{"compound": "adsorbate-free Pt(111)", "system": "Mo atom (in MoO2; bonded to 2 O, and to 4 Pt of the surface) of the adsorbed product of the step MoO2Cl* → MoO2* + Cl* (earlier: MoO2Cl2 dissociates at its bond to Cl), adsorption density 0.94 nm⁻²", "method": "RPBE ΔSCF on r²SCAN+rVV10 geometries", "remark": "not checked against measurements; the program warned about the relaxation's electronic state; the product may have lower forms; less sure for a transition metal in a compound", "Mo 3d5/2 CLS (reference: Mo bonded to 2 O and 2 Cl in MoO2Cl2 gas, adsorbate-free surface WF added) [eV]": -4.44}
{"compound": "Mo solute at the (10-12)[1-210] symmetrical tilt grain boundary in hcp Ru", "system": "solute coverage of one atom per 0.69 nm²", "method": "DFT-PBEsol", "remark": "only its sign in r2SCAN was checked against measurements", "effect of solute on work of separation, per solute atom, Rice-Wang (positive = cohesion-enhancing, negative = embrittling), ground-state solute site on either fracture surface [eV]": -0.05}
{"compound": "sapphire (aluminum(III) oxide)", "system": "gold incorporated on the aluminum sublattice, charge -2, atom: O with 3 Al at 1.78 to 1.87 Å, 2.7 Å from the defect", "method": "DFT-r2SCAN", "ground-state Bader charge of O [e]": -1.64, "change in O Bader charge relative to the perfect crystal [e]": 0.03}
{"compound": "InGaZnO4 with an amorphous structure", "system": "O atom (bonded to 2 In, 1 Ga and 1 Zn at 1.87 to 2.38 Å), defect-free quenched configuration #3", "method": "HSE06 on r²SCAN geometries", "remark": "such values missed their lab check; a learned potential made the glass; the sign means little, as η is near 1", "¹⁷O quadrupolar coupling constant C_Q [MHz]": -3.85}